{"formula": "gas-phase oxidative addition Ir(EtCp) + H2 → IrH2(EtCp)", "xc": "ωB97X-D3(BJ)", "distance between the formerly bonded H atoms in the product [Å]": 2.10, "Mayer bond order between the formerly bonded H atoms in the product": 0.00, "new Ir–H bond length in the product [Å]": 1.61, "MBO of the newly formed Ir–H bond in the product": 0.93, "Hirshfeld partial charge on Ir in the reaction product [e]": 0.07}
{"formula": "intermediate in the gas-phase oxidative addition of H2 to CuI to give CuH2I", "case": "spin singlet, original and newly formed bonds coexisting", "xc": "ωB97X-D3(BJ)", "interatomic distance for the H–H bond that undergoes cleavage [Å]": 0.80, "breaking H–H bond order from Mayer analysis": 0.64, "separation of the copper and hydrogen atoms between which the reaction forms a bond [Å]": 1.69, "Mayer bond order (MBO) of the Cu–H bond created during the reaction": 0.32}
{"formula": "reactant complex of the gas-phase protolysis SiH3N(CH3)2 + HCOOH → SiH2(N(CH3)2)(OCHO) + H2", "case": "S = 0", "xc": "ωB97X-D3(BJ)", "H–H distance (bond formed in the reaction) [Å]": 3.17, "Mayer bond index for the H-H bond formed by the reaction": 0.00}
{"formula": "RhH(CO)3 + H2 → RhH3(CO)3 (gas phase, oxidative addition)", "xc": "ωB97X-D3(BJ)", "distance between the formerly bonded H atoms in the product [Å]": 1.98, "Mayer bond order between the formerly bonded H atoms in the product": 0.03, "new Rh–H bond length in the product [Å]": 1.57, "MBO of the newly formed Rh–H bond in the product": 0.84, "Hirshfeld partial charge on Rh in the reaction product [e]": 0.18}